According to DFT (LDA), Al-site Si (next to 6 Al, 6 Cu and 2 Ni) in orthorhombic Ir2NiCu2Al5 (No. 38) (1 in every 20 substituted) has an average DOS within approximately ±0.4 eV of the Fermi level of 0.308 states/eV per atom.

According to r2SCAN+SOC, In-site Ge (site 3 of 5) in monoclinic In5Ga2As2Sb5 (No. 8) (1 in every 15 substituted) has an average DOS within approximately ±0.4 eV of the Fermi level of 0.107 states/eV per atom.

At the DFT-HSE06 level, B2 RuAl shows an average DOS within approximately ±0.4 eV of the Fermi level of 0.581 states/eV per atom.

At the DFT-r2SCAN level, a neutral Ni antisite on the Se site (next to 4 Co) in tetragonal Co5NiSe8 (No. 119) (supercell of 28 atoms) (remark: doubtful) shows an average DOS within approximately ±0.4 eV of the Fermi level of 0.569 states/eV per atom, a spin polarization near EF of 6.60 % and a largest local spin magnetic moment μ_spin of 1.972 μ_B.

According to WC, Ba substituting for Y in YB6 (Pm-3m) (1 in 4) has an average DOS within approximately ±0.4 eV of the Fermi level of 0.115 states/eV per atom.

At the DFT-r2SCAN level, a neutral O self-interstitial in cubic Cu5ZnO8 (No. 216) (supercell of 28 atoms) shows an average DOS within approximately ±0.4 eV of the Fermi level of 0.373 states/eV per atom, a spin polarization near EF of 18.97 %, a total spin moment ms of the cell of 14.22 μ_B and a largest local spin magnetic moment μ_spin of 0.966 μ_B.

According to optPBE-vdW, hexagonal Zr4InSiC2 (No. 187) has an average DOS within approximately ±0.4 eV of the Fermi level of 0.372 states/eV per atom.

At the DFT-HSE06 level, tetragonal Sr2AuCu3As4 (No. 115) shows an average DOS within approximately ±0.4 eV of the Fermi level of 0.281 states/eV per atom.

According to HISS, Ge-site Sb in hexagonal TiIrGe (No. 187) (1 in every 12 substituted) has an average DOS within approximately ±0.4 eV of the Fermi level of 0.427 states/eV per atom.

According to DFT (LDA), monoclinic Ba2Ir3O8 (No. 12) (remark: doubtful: the average over energy may be far from the value at the Fermi level itself, and can even change the other way) has an average DOS within approximately ±0.4 eV of the Fermi level of 0.467 states/eV per atom.

At the r2SCAN+rVV10 level, orthorhombic MoPt2 (No. 63) shows an average DOS within approximately ±0.4 eV of the Fermi level of 0.541 states/eV per atom.

According to OFR2, a neutral vacancy on the Au sublattice (next to 8 Au and 4 Pd) in tetragonal PdAu6Cu (No. 123) (supercell of 32 atoms) has an average DOS within approximately ±0.4 eV of the Fermi level of 0.330 states/eV per atom.